Computed values

SiF4/Ir(111) | rev-vdW-DF2 | ΔE_ZPE upon adsorption 0.02 eV | net Bader charge of the adsorbate -0.05 e | ΔΦ upon adsorption (1 adsorbate per 1.03 nm²) -0.06 eV | highest harmonic vibrational frequency of the adsorbate 983 cm⁻¹
CH3CHCHCCH adsorbed on Mo(321) | rev-vdW-DF2 | ΔE_ZPE upon adsorption -0.03 eV | net Bader charge of the adsorbate -1.65 e | ΔΦ upon adsorption (1 adsorbate per 1.11 nm²) -0.48 eV | highest harmonic vibrational frequency of the adsorbate 3010 cm⁻¹
RuF5/Ru(0001) | rev-vdW-DF2 | ΔE_ZPE upon adsorption 0.01 eV | net Bader charge of the adsorbate -1.45 e | ΔΦ upon adsorption (1 adsorbate per 1.02 nm²) 1.15 eV | highest harmonic vibrational frequency of the adsorbate 604 cm⁻¹
SiI3OC(CH3)(CHC(CH3)(O)) adsorbed on Si-terminated CoSi2(111) | rev-vdW-DF2 (remark: a lower, chelated state may have been missed) | ΔE_ZPE upon adsorption -0.01 eV | net Bader charge of the adsorbate -1.37 e | ΔΦ upon adsorption (1 adsorbate per 1.49 nm²) -0.41 eV | highest harmonic vibrational frequency of the adsorbate 3026 cm⁻¹
Al(hfac)(CH3)2 adsorbed on Rh(211), hfac: hexafluoroacetylacetonate | rev-vdW-DF2 (remark: some starts fell apart, so it may be short-lived) | ΔE_ZPE upon adsorption -0.1 eV | net Bader charge of the adsorbate 0.08 e | ΔΦ upon adsorption (1 adsorbate per 1.78 nm²) 0.02 eV | highest harmonic vibrational frequency of the adsorbate 3039 cm⁻¹
HF adsorbed on Si-terminated PtSi(011) (axes b < a < c) | rev-vdW-DF2 | ΔE_ZPE upon adsorption 0.03 eV | net Bader charge of the adsorbate -0.08 e | ΔΦ upon adsorption (1 adsorbate per 1.58 nm²) 0.31 eV | highest harmonic vibrational frequency of the adsorbate 3560 cm⁻¹
MoCl5* on Si-terminated t-MoSi2(112) | rev-vdW-DF2 (remark: some starts fell apart, so it may be short-lived) | ΔE_ZPE upon adsorption 0.02 eV | net Bader charge of the adsorbate -2.03 e | ΔΦ upon adsorption (1 adsorbate per 1.24 nm²) 0.68 eV | highest harmonic vibrational frequency of the adsorbate 314 cm⁻¹
SiBr3I* on Si-terminated t-WSi2(112) | rev-vdW-DF2 (remark: an adsorbate has partly split) | ΔE_ZPE upon adsorption -0.02 eV | net Bader charge of the adsorbate -1.00 e | ΔΦ upon adsorption (1 adsorbate per 1.24 nm²) 0.71 eV | highest harmonic vibrational frequency of the adsorbate 353 cm⁻¹
Si-terminated C49-TiSi2(021) slab (cell edges a < c < b) with adsorbed CH3NCH2 | rev-vdW-DF2 | ΔE_ZPE upon adsorption 0.06 eV | net Bader charge of the adsorbate -1.28 e | ΔΦ upon adsorption (1 adsorbate per 1.36 nm²) -0.55 eV | highest harmonic vibrational frequency of the adsorbate 3006 cm⁻¹
cyclo[CH2CH2CH2CH2CH2] ring on Al-terminated CuAl2(001) (θ phase) | rev-vdW-DF2 | ΔE_ZPE upon adsorption -0.01 eV | net Bader charge of the adsorbate -0.09 e | ΔΦ upon adsorption (1 adsorbate per 1.46 nm²) -0.18 eV | highest harmonic vibrational frequency of the adsorbate 2992 cm⁻¹
CH3CHO adsorbed on Si-terminated IrSi(011) (axes b < a < c) | rev-vdW-DF2 | ΔE_ZPE upon adsorption 0.07 eV | net Bader charge of the adsorbate -0.88 e | ΔΦ upon adsorption (1 adsorbate per 1.57 nm²) -0.01 eV | highest harmonic vibrational frequency of the adsorbate 3006 cm⁻¹
CH3CH2CH3 adsorbed on NiAl(110) exposing both Al and Ni atoms | rev-vdW-DF2 | ΔE_ZPE upon adsorption 0 eV | net Bader charge of the adsorbate -0.06 e | ΔΦ upon adsorption (1 adsorbate per 0.94 nm²) -0.15 eV | highest harmonic vibrational frequency of the adsorbate 2995 cm⁻¹